DFT results

formula, space group, theory, remark, result
SrCd3S4, P4/mmm, GGA-PBEsol, -, elastic constant C44 27.31 GPa; Poisson's ratio (Hill average) 0.292; longitudinal speed of sound in a polycrystal 4.632 km/s; transverse speed of sound in a polycrystal 2.510 km/s; elastic Debye temperature 299.6 K
CuHg2GaTe4, I-42m, LDA, -, elastic constant C44 27.72 GPa; Poisson's ratio (Hill average) 0.332; longitudinal speed of sound in a polycrystal 3.305 km/s; transverse speed of sound in a polycrystal 1.656 km/s; elastic Debye temperature 178.0 K
CrPd4, I4/m, MACE-MPA-0 (machine-learned potential), not the ground state, elastic constant C44 83.83 GPa; Poisson's ratio (Hill average) 0.334; longitudinal speed of sound in a polycrystal 4.645 km/s; transverse speed of sound in a polycrystal 2.317 km/s; elastic Debye temperature 312.4 K
ordered InP0.75Sb0.25, R3m, PET-OMat-S (machine-learned potential), -, elastic constant C44 11.29 GPa; Poisson's ratio (Hill average) 0.331; Vickers hardness (empirical estimate) 2.860 GPa; longitudinal speed of sound in a polycrystal 3.923 km/s; transverse speed of sound in a polycrystal 1.974 km/s; elastic Debye temperature 215.0 K